Calculated properties

isolated system of one neutral iron atom and one neutral gold atom, lowest-energy state found, with respect to the isolated atoms by scalar-relativistic Hartree-Fock (remark: not checked against measurements) → interaction energy (0.35 Å apart) 7396.1 eV, interaction energy (0.4 Å apart) 5013.0 eV, interaction energy (0.45 Å apart) 3521.0 eV, interaction energy (0.5 Å apart) 2542.0 eV, interaction energy (0.6 Å apart) 1372.0 eV, interaction energy (0.7 Å apart) 753.6 eV